Computed values

formula; space group; case; theory; remark; result
gaseous CrO⁻; -; sextet, anion of: chromium monoxide; ωB97M-V//ωB97X-D3(BJ); a ground state's spin is unsure; electronic energy gap (quartet minus sextet) -0.02 eV
reaction GeH(GeH3)F-GeH3 + H2O (Ge-Ge cleavage, aqueous, Ge cluster model); -; model with 3 extra explicit waters, reacting associatively in pure water; ωB97M-V/SMD//B3LYP-D4; "this method missed its lab check; no saddle was found, so a constrained structure stands in for it"; TS1 electronic energy relative to the free reactants (Ge-O bond forms) -20.8 kJ/mol
a single Co adatom on one layer of pseudomorphic Cu on Mo(110); -; -; transition-state theory on r2SCAN+rVV10; "not checked against measurements; the adatom is metastable, as it's lower once it enters or rearranges the surface; it's partly embedded in the top layer; the added element's arrangement is assumed; the prefactor is assumed, and may be tenfold off; only a scale, as the barrier is under 3 kT"; "adatom-surface atom exchange rate per path at 25 °C 5.7e+12 s⁻¹; adatom-surface atom exchange rate per path at 100 °C 5.8e+12 s⁻¹; adatom-surface atom exchange rate per path at 250 °C 5.8e+12 s⁻¹; adatom-surface atom exchange rate per path at 400 °C 5.9e+12 s⁻¹"
amorphous In-Zn oxide (In:Zn = 1:5); -; O atom (bonded to 1 In and 3 Zn at 1.92 to 2.16 Å), defect-free, quenched sample 2; LAK on r2SCAN geometries; "such values missed their lab check; a learned potential made the glass"; ¹⁷O quadrupolar coupling constant C_Q 2.43 MHz
the gas-phase dissociative ionization e⁻ + In(iPr)2 → In(iPr)⁺ + iPr + 2 e⁻; -; -; B2GP-PLYP-D3(BJ)//ωB97X-D3(BJ); not checked against measurements; 0 K thermochemical limit for the reaction 7.28 eV
substitutional Cr on the W site next to S vacancy in freestanding 2H-WS2 monolayer; -; -; dielectric-dependent range-separated hybrid r2SCAN; such values missed their lab check; "(1-/2-) double acceptor level above the valence band 3.12 eV; (1-/2-) double acceptor level below the conduction band -0.20 eV; (-1/-2) charge transition level relative to the vacuum level -3.31 eV"
ZnTe; F-43m, cubic; H on the Te site (H_Te); DD-RSH-CAM; "spin-orbit coupling matters here, and is left out; a charge may not be stable; this method missed its lab check"; "(2-/3-) triple acceptor level above the valence band 2.70 eV; (2-/3-) triple acceptor level below the conduction band 0.11 eV"
monoclinic (P21/c) ZrO2 with Ba on 3.12% of the cation sites and compensating vacancies on 1.56% of the O sites; -; clamped to the polar phase's (001) plane at -1% biaxial strain, in its own lowest orientation, one quasi-random Zr31BaO63 cell; r2SCAN+rVV10; not checked against measurements; energy difference from the polar Pca2_1 film, E − E_film(Pca2_1) -14.2 meV per formula unit
Σ27 (552)[1-10] symmetric tilt grain boundary in CsCl-type RuAl; -; -; PBEsol + Landauer transport; "the same calculation in r2SCAN missed its lab check on pure metals' clean boundaries; its magnetic state is unsure"; "RA_↑ 2.53 fΩ m²; spin-down specific resistance 2.52 fΩ m²"
Pd adatom on the Si-terminated PdSi(011) surface (MnP structure); -; ideal bulk truncation, energetically most favorable termination; PBEsol; "not checked against measurements; this ideal face wouldn't be stable in equilibrium"; effective formation energy for the stoichiometric composition of the bulk at 300 °C, relative to that bulk 1.22 eV
amorphous indium gallium zinc oxide with an atomic ratio of In:Ga:Zn = 5:1:6; -; "In atom (bonded to 5 O; 2.61 Å from the defect) at interstitial H (charge -1; as a hydroxyl; nearest metals Zn at 2.3 Å, In at 2.6 Å, In at 2.8 Å, Zn at 2.9 Å and In at 2.9 Å)"; LAK on r2SCAN geometries; "such values missed their lab check, which had only other elements; a learned potential made the glass; it may ionize in a larger cell; metals trap two of the electrons, and in HSE06 such forms are almost never as stable as charge +1"; indium-115 quadrupolar coupling C_Q 212 MHz
amorphous InGaZnO4 of low density (4.75 g/cm³); -; "Ga atom (bonded to 4 O; 3.73 Å from the defect) at interstitial H (charge -1; as a hydroxyl; nearest metals Ga at 2.4 Å, Ga at 2.5 Å, Zn at 2.5 Å, Zn at 3.2 Å and In at 3.4 Å)"; r²SCAN; "not checked against measurements; a learned potential made the glass; metals trap two of the electrons, and in HSE06 such forms are almost never as stable as charge +1; includes a lasting rearrangement of the glass; without the cell's charged background, about 0.2 eV higher per unit of positive charge; with the core hole its sign may differ"; "initial-state gallium 1s core-electron binding energy minus its mean value in the film without defects -0.10 eV; defect-induced initial-state shift in the Ga 1s binding energy of the same atom 0.11 eV"
InP (space group F-43m) doped with 6.1×10²⁰ cm⁻³ C occupying 3.12% of the P sublattice; -; periodic impurity array (q = 0), undoped r2SCAN+rVV10 latt. params., w/o SOC; LAK on r2SCAN geometries; the same calculation in HSE06 missed its lab check; calculated doped-minus-undoped band gap difference using the host-like band edges -0.132 eV
the gas-phase dissociation AgCp → Ag + Cp; -; -; r2SCAN-D4//ωB97X-D3(BJ); not checked against measurements; bond dissociation energy D_0 1.46 eV
alpha-quartz SiO2; P3221; interstitial N, charge 0, spin 1/2, about C1 symmetry, nucleus: Si with 4 O at 1.61 Å, 4.23 Å from the atom with the most spin; HSE06; the isotropic part lacks core polarization; "Fermi-contact hyperfine coupling a for silicon-29 -0.57 MHz; silicon-29 dipolar hyperfine coupling constant (A∥ − A_iso)/2 -0.19 MHz"
OH-terminated m-ZrO2(-111) (4.5 bridging OH nm⁻²); -; "surface O atom (bonded to Zr, and to Zr of the adsorbate; accepting an H bond from O; 0.3 Å above the adsorbate-free surface's top heavy atom) beside the adsorbed product of the step O-Zr(C5H5)(NMe2)2* + H2O → O-Zr(C5H5)(NMe2)(OH)* + HNMe2 (earlier: ZrCp(NMe2)3 binds at O-H and loses NMe2 as HNMe2), 0.75 nm⁻² coverage"; r2SCAN ΔSCF on r2SCAN+rVV10 geometries; "its lab check passed, but had no case like this; the product may have lower forms"; "O 1s BE (vs. E_vac of the adsorbate-free surface, one-point calibration to experiment) 534.31 eV; ΔBE(O 1s) vs. the substrate peak -0.35 eV; initial-state component of the O 1s binding energy shift with respect to the substrate line -0.31 eV; O 1s final-state shift vs. the substrate line -0.04 eV"
the reaction CH3C(CH3)N* → CH3C(CH2)N* + H* on Al/Ni-terminated NiAl(110); -; -; r2SCAN+rVV10//rev-vdW-DF2; the same calculation in rev-vdW-DF2 missed its lab check; activation barrier relative to the adsorbed reactant 1.12 eV
amorphous indium gallium zinc oxide with an atomic ratio of In:Ga:Zn = 3:1:1; -; "In atom (bonded to 6 O; 3.44 Å from the defect) at an O vacancy (charge +2; the missing O was bonded to 2 In and 1 Ga; nearest metals Ga at 1.9 Å, In at 2.2 Å, In at 2.2 Å, In at 3.4 Å and In at 3.8 Å)"; HSE06 on r2SCAN geometries; "such values missed their lab check, which had only other elements; a learned potential made the glass; includes a lasting rearrangement of the glass"; indium-115 quadrupolar coupling C_Q -207 MHz
gas-phase dissociation SiF3(OPh) → SiF2(OPh) + F; -; -; r2SCAN-D4//ωB97X-D3(BJ); not checked against measurements; bond dissociation energy D_0 6.85 eV
free-standing slab model of the anatase (I41/amd) TiO2 (101) surface containing 5 cation layers; -; unpassivated; one-shot HSE06 on r2SCAN+rVV10 orbitals and geometries; "this method missed its lab check; the k-mesh can miss a band edge"; bulk-referenced ionization potential (average of the two surfaces) 8.43 eV
amorphous indium gallium zinc oxide with an atomic ratio of In:Ga:Zn = 3:2:1; -; "Ga atom (bonded to 5 O; 3.18 Å from the defect) at interstitial H (charge +1; as a hydroxyl; nearest metals Ga at 2.4 Å, In at 2.6 Å, In at 2.9 Å, In at 2.9 Å and In at 3.1 Å)"; r²SCAN; "not checked against measurements; a learned potential made the glass; includes a lasting rearrangement of the glass; without the cell's charged background, about 0.2 eV higher per unit of positive charge; with the core hole its sign may differ"; "initial-state gallium 1s core-electron binding energy minus its mean value in the film without defects -0.20 eV; defect-induced initial-state shift in the Ga 1s binding energy of the same atom 0.01 eV"
reaction Ru(C2H5)Cp(CO)2* + O* → Ru(CH3CH)Cp(CO)2* + OH* on Ru(0001); -; -; harmonic transition-state theory on optB88-vdW//rev-vdW-DF2; the same calculation in rev-vdW-DF2 missed its lab check on barriers; "lg(k_f/s⁻¹) at 200 °C, site-normalised, unit coverages 0.4; lg(k_f/s⁻¹) at 300 °C, site-normalised, unit coverages 2.6; lg(k_f/s⁻¹) at 400 °C, site-normalised, unit coverages 4.2; log10 k_b (s⁻¹ per site, unit coverages) at 300 °C 4.0"
the gas-phase dissociative ionization e⁻ + Mo(MeCp)(CO)2(NO) → Mo(CO)2(NO) + MeCp⁺ + 2 e⁻; -; -; ωB97M-V//ωB97X-D3(BJ); "not checked against measurements; the double hybrid and the other functionals disagree; a ground state's spin is unsure"; 0 K thermochemical limit for the reaction 13.10 eV
gas-phase protolysis Rh(cod)Cp + CH3OH → Rh(CH3O)(cod) + CpH; -; cod: 1,5-cyclooctadiene; ωB97M-V//ωB97X-D3(BJ); "this method missed its lab check on activation energies; the saddle lies below the separated products"; enthalpy of activation at 298 K (singlet pathway, from separated reactants) 113.7 kJ/mol
gas-to-solid reaction forming one TiSi2(s) from TiF4(g) and 8 SiH3Cl(g), with 4 SiCl2(g), 2 SiF2(g) and 12 H2(g) as by-products; -; -; ωB97M-V with measured sublimation enthalpies and rev-vdW-DF2's formation energy of the solid; this method missed its lab check; change in enthalpy on reaction, ΔH, at 298 K 6.00 eV
*CH3OH → *CH2OH + *H on CO*-precovered Rh(111), 9.9 CO* nm⁻²; -; supercell area of 1.01 nm²; harmonic transition-state theory on rev-vdW-DF2; "this method missed its lab check on clean surfaces' barriers; the barrier may be too high, as the path starts above the reactants' lowest state"; "log10 of the rate constant of the forward reaction in s⁻¹ at 200 °C 4.8; log10 of the rate constant of the forward reaction in s⁻¹ at 300 °C 6.2; log10 of the rate constant of the forward reaction in s⁻¹ at 400 °C 7.3; log10 k_b (s⁻¹ per site, unit coverages) at 300 °C 10.9"
Na atom dissolved interstitially in amorphous Ta4N5; -; initially placed in the largest voids and relaxed, averaged over sites; r²SCAN; "this method missed its lab check; a learned potential made the glass; the glass settled further at some sites; single hops understate the barrier to diffusion"; "single-hop diffusion barrier, easiest hop 2.06 eV; solution energy at the transition state of the lowest-barrier hop (bulk Na reference) 2.11 eV"
cadmoselite (CdSe); -; Cl interstitial (Cl_i); HSE06; the guest may have taken a host atom's site; "d_min(Cl–Cd), q = +2 2.68 Å; d_min(Cl–Cd), q = +1 2.62 Å"
polar orthorhombic Pca21 phase of HfO2 in which aluminum replaces 12.5% of the cations, filling consecutive cation planes normal to c one at a time, and 3.12% of the oxygen atoms are removed for charge balance; -; no applied stress, Hf28Al4O62 model cell, single-domain crystal, axis convention: 1 the longest axis, 3 parallel to P on the fluorite-referenced branch; r2SCAN+rVV10; not checked against measurements; effective d33,f of a film clamped by its substrate, along c -2.86 pm/V
polar orthorhombic (Pca21) ZrO2 with Te on 3.12% of the cation sites; -; stress-free, one quasi-random Zr31TeO64 cell, uniform polarization reversal with the polar and spacer layers swapping roles; r2SCAN+rVV10; "the band's highest image may be no saddle; another path to the same state is lower"; "cell volume per cation at the saddle point 36.94 Å³; calculated bandgap (at the transition state) 3.4 eV"
InAs (F-43m) with Sn on 1.56% of the In sites (2.8×10²⁰ cm⁻³); -; periodic array of neutral dopants, at the undoped r2SCAN+rVV10 lattice, no spin-orbit coupling; r²SCAN; "the same calculation in HSE06 missed its lab check; the Fermi level is uncertain; the sampled k-points may miss some valleys"; "ε_F − ε_v 1.291 eV; increase in the optical absorption threshold energy 1.253 eV"
the reaction cyclo[C(CH2CH3)(SiH2)CHCHCHCH]* → (EtCp)* + SiH2* on Si-terminated IrSi(011) (axes b < a < c); -; -; rev-vdW-DF2; not checked against measurements; reaction energy relative to isolated adsorbed species, without coadsorbate interactions 0.09 eV